1. Li₅MoNAs₂ in P4/mmm, #123: PBEsol E_f -0.50 eV/atom
2. LiRu₂Tl in I4/mmm, #139: SevenNet-l3i5 (machine-learned potential) E_f 0.41 eV/atom
3. KTiPCl in R3m, #160: LDA (remark: doubtful: it includes the strain energy of another functional's geometry) E_f -1.11 eV/atom
4. AgPdSn in I4/mmm, #139: PET-OMat-S (machine-learned potential) E_f -0.27 eV/atom
5. C49 HfSi2 in Cmcm: r2SCAN E_f -0.56 eV/atom
6. ordered CsSnCl₁.₅Br₁.₅ in P4̄m2, #115: PBE+D3 E_f -1.56 eV/atom
7. ordered AlIn₀.₅Ga₀.₅O₃ in P3̄m1, #164: MACE-MPA-0 (machine-learned potential) E_f -2.47 eV/atom
8. ZnGeCSe in I2₁2₁2₁, #24: r2SCAN (remark: doubtful: it includes the strain energy of another functional's geometry) E_f 0.14 eV/atom
9. Hg₃S₂Se in P3m1, #156: PBE (remark: doubtful: it includes the strain energy of another functional's geometry) E_f -0.19 eV/atom
10. La₂YAlO₆ in P4/mmm, #123: PBE (remark: doubtful: it includes the strain energy of another functional's geometry) E_f -3.05 eV/atom
11. TiZr2S3Se3 in P3m1: rev-vdW-DF2 E_f -1.44 eV/atom
12. In₃AlGa₂As₆ in P31m, #157: PBE E_f -0.28 eV/atom